Calculated properties

| crystal | system | functional | remark | result |
|---|---|---|---|---|
| amorphous Ga-Zn oxide (Ga:Zn = 1:5) | Zn atom (bonded to 4 O; 3.31 Å from the defect) at an O vacancy holding one H (charge -1; as H on metal; the missing O was bonded to 1 Ga and 3 Zn; nearest metals Ga at 1.7 Å, Zn at 1.8 Å, Zn at 2.3 Å, Zn at 2.6 Å and Zn at 3.1 Å) | HSE06 on r2SCAN geometries | such values missed their lab check; a learned potential made the glass; it may ionize in a larger cell; metals trap two of the electrons, and in HSE06 such forms are almost never as stable as charge +1 | ⁶⁷Zn quadrupolar coupling constant C_Q 15.3 MHz |
| amorphous Ga-Zn oxide (Ga:Zn = 1:2) | Zn atom (bonded to 4 O; 3.91 Å from the defect) (the higher in coupling of 2 such) at an O vacancy (charge +2; the missing O was bonded to 1 Ga and 3 Zn; nearest metals Ga at 2.1 Å, Zn at 2.3 Å, Zn at 2.4 Å, Zn at 2.5 Å and Zn at 3.2 Å) | r2SCAN | such values missed their lab check; a learned potential made the glass | ⁶⁷Zn quadrupolar coupling constant C_Q 26.7 MHz; quadrupolar asymmetry 0.45 |
| amorphous In-Zn oxide (In:Zn = 1:2) | Zn atom (bonded to 4 O; 2.73 Å from the defect) at an O vacancy (charge +2; the missing O was bonded to 2 In and 2 Zn; nearest metals In at 2.4 Å, Zn at 2.5 Å, Zn at 2.7 Å, In at 2.8 Å and Zn at 2.9 Å) | r2SCAN | such values missed their lab check; a learned potential made the glass; includes a lasting rearrangement of the glass | ⁶⁷Zn quadrupolar coupling constant C_Q 25.0 MHz; quadrupolar asymmetry 0.50 |
| amorphous mixed oxide of indium, gallium and zinc in the atomic proportions 1:3:6 | Zn atom (bonded to 4 O; 3.39 Å from the defect) at an O vacancy holding one H (charge +1; as H on metal; the missing O was bonded to 1 In, 1 Ga and 2 Zn; nearest metals Zn at 1.9 Å, Zn at 2.0 Å, Ga at 2.4 Å, In at 2.4 Å and Zn at 2.9 Å) | LAK on r2SCAN geometries | such values missed their lab check; a learned potential made the glass; the sign means little, as η is near 1 | ⁶⁷Zn quadrupolar coupling constant C_Q 12.2 MHz |
| amorphous In-Zn oxide (In:Zn = 1:5) | Zn atom (bonded to 4 O at 1.93 to 2.07 Å), defect-free, quenched sample 6 | r2SCAN with semicore states | such values missed their lab check; a learned potential made the glass; the sign means little, as η is near 1 | ⁶⁷Zn quadrupolar coupling constant C_Q -22.4 MHz |
| amorphous gallium zinc oxide with an atomic Ga:Zn ratio of 1:1 | Zn atom (bonded to 4 O at 1.94 to 2.06 Å), defect-free, melt-quenched sample 6 | LAK on r2SCAN geometries | such values missed their lab check; a learned potential made the glass | ⁶⁷Zn quadrupolar coupling constant C_Q -14.2 MHz |